{"formula": "HfPb2O6", "sg": "P42/mnm, No. 136", "xc": "HSE06+D3", "computed smallest direct gap [eV]": 2.42, "mass density [g/cm³]": 9.66, "ΔE vs. competing phases [meV per atom]": 42}
{"formula": "Ag3SBr", "sg": "Fmm2, No. 42", "xc": "PBEsol", "mean atomic volume [Å^3/atom]": 21.1}